DFT results

Compound; Space group; System; Method; Remark; Result
Hg₈Mg₇SrO₁₆; C2/m; -; B3LYP; -; "theoretical fundamental gap including spin–orbit effects 3.67 eV; density ρ 7.52 g/cm³; formation energy with respect to competing phases 38 meV atom⁻¹"
MnCu₂Se₄; Imma; -; r2SCAN; -; magnetic moment 0.40 μB/atom
CdAsP; I2₁2₁2₁; (011) surface; r2SCAN; -; surface energy σ 0.70 J/m2
PbZr₂Ho; Cmcm; (010) surface, sites: 1; RPA, on RPBE's structures; -; RPA adsorption energy of H 0.03 eV
dibarium trisilicate; P2₁; (100) surface; r2SCAN; -; "E_ads (H₂O, metal/metalloid ion site) -1.24 eV; E_ads (NH₃, metal/metalloid ion site) -0.90 eV; relative energy of adsorption ΔE_ad(H₂O) − ΔE_ad(NH₃) at a surface metal or metalloid ion -0.34 eV"
La4TeS3; P63/mmc; -; r2SCAN; -; K_0 76 GPa
HgCu₂SiTe₂Se₂; C2; -; r2SCAN; -; electronic contribution to the dielectric constant from r2SCAN 12.75
CuPt₂Ti; I4/mmm; (110) surface; r2SCAN; -; electron work function 4.52 eV
Sr3MnN3; P63/m; -; r2SCAN; -; average volume per atom 19.0 Å³ per atom
Ga₂Au₂Te₃Se; C2; -; the study of doping limits (r²SCAN+rVV10, against HSE06's band edges); -; n-type Fermi-level pinning position below the conduction band edge 0.278 eV
SnNi₃Zn₄Mg₂₄O₃₂; I4/mmm; (001) surface; r2SCAN; may be polar; surface energy σ 0.76 J/m2
SrPt5; P6/mmm; (21-31) surface; r2SCAN; -; electron work function 4.53 eV